DFT results

At the rev-vdW-DF2 level, Ru(cyclo[C(CH(CH2)(CH3))CHCHC(CH3)CHCH]) adsorbed on Ru(10-15) (remark: this method missed its lab check) shows a formation energy E_f with respect to solid ruthenium and gaseous CH4 and H2 of 6.21 eV.